Calculated properties

Compound, Space group, System, Theory, Remark, Result
monoclinic AlIn6P2As5, Cm, "neutral antisite In on the P sublattice (next to 4 In), 42 atoms per supercell, pure elements as reference", PBEsol, -, energy of formation 2.26 eV
tetragonal InPd5Se, P4/mmm, "Te on the Se site, 1 of 4 replaced", LDA, -, electronic density of states near the Fermi level (within about 0.4 eV) 0.433 states/eV per atom
monoclinic ordered Ge0.4Si0.6, C2/c, "(110) slab, 9.3 Å film with H-terminated surfaces", HSEsol, -, calculated direct band gap 2.721 eV
trigonal ordered In0.75Al0.25As0.5Sb0.5, P3m1, -, OFR2, doubtful: it includes the strain energy of another functional's geometry, enthalpy of formation -0.23 eV atom⁻¹
orthorhombic RhIr2Cr, Ama2, "Ru on the Rh site, 1 of 8 replaced", r²SCAN, doubtful, ΔE_sub 0.04 eV
monoclinic NbTeBr3, P2/c, "neutral vacancy on the Te sublattice, 40 atoms per supercell, pure elements as reference", rVV10, -, energy of formation 0.71 eV
rhombohedral ordered BaPd3Ga0.5Al0.5, R-3, "(11-20) slab, 13.3 Å slab", HSE06, -, calculated band-gap energy 0.00 eV
Cu6Se3SCl4, R3, -, MACE-MPA-0 (machine-learned potential), -, G_Hill 6.55 GPa; aggregate Young's modulus Y (VRH) 18.60 GPa; largest normal-mode wavenumber at the simulation cell's Brillouin-zone center 321.7 1/cm; energy relative to the composition-weighted average of Cu3Se2Cl2 and Cu3S2Cl2 in their I213 forms 2.047 meV per atom; Poisson's ratio (Voigt–Reuss–Hill average) 0.419; polycrystalline P-wave velocity 3.384 km/s